Simulation summary

## clean Mo(110) surface, surface Mo atom (bonded to H and 10 Mo, and to 2 C of the adsorbate; 0.1 Å above the adsorbate-free surface's top heavy atom) beside intact adsorbed acetylacetone (enol), adsorbed at a surface density of 0.89 × 10¹⁴ per cm²
PBEsol ΔSCF on r2SCAN+rVV10 geometries results
remark: its lab check passed, but had no case like this
core-level Mo 3d5/2 binding energy (from the Fermi level, calibrated to one measured line): 227.79 eV
core-level Mo 3d5/2 binding-energy shift (relative to the substrate's own line): -0.11 eV